{"compound": "an α-In2Se3-type monolayer of Al2SSe2 (S-Al-Se-Al-Se from the bottom)", "system": "the polar form is the one with its fourfold metal below, in a form with sixfold metals and the middle anion off-centre, on its own relaxed lattice", "method": "GGA-PBEsol", "remark": "not checked against measurements", "total-energy difference E − E(polar) [meV per 5-atom cell]": -31.37}